First-principles data

r²SCAN shifted to the HSE06 gap + SOC predicts that Cs2Sr2BiSb (space group P4mm) has a calculated onset above band gap of 0.41 eV, an onset of direct absorption at 10 per μm of 2.18 eV, a direct absorption at 589 nm of 8.3 per μm and an efficiency of an ideal solar cell 0.5 μm thick by direct absorption of 23.5 %. r2SCAN meta-GGA predicts that LiSr2ReN4 (space group P2_1/m) has an electron mass (at 7° from c) of 0.55 m_e, an electron mass (along b) of 0.71 m_e and an electron mass (at 7° from the normal to the bc plane) of 2.2 m_e.